MgYCu2 [P6_3/mmc, no. 194] / r2SCAN / electrical resistivity at 300 K 26 μΩ·cm